[DFT (r2SCAN)] Ca1 N1 Ni1 P1 (P4/nmm): minimum over directions of the r2SCAN phonon-limited resistivity ρ at 300 K = 21.53 μΩ·cm, weight resistivity due to phonon scattering (T = 300 K) = 130.7 μΩ cm g/cm³
[DFT (PBEsol)] B27-TiB: lowest principal resistivity ρ_min at 300 K (phonon scattering only) = 9.28 μΩ·cm, resistivity anisotropy ρ_max/ρ_min = 2.53, Ziman resistivity ρ_e-ph at T = 77 K = 0.70 μΩ·cm, relative temperature coefficient of the electron-phonon resistivity, d(ln ρ)/dT, at 300 K = 0.47 % per K, Drude relaxation time at 300 K = 16.9 fs, Drude plasma frequency ω_p from PBEsol = 4.37 eV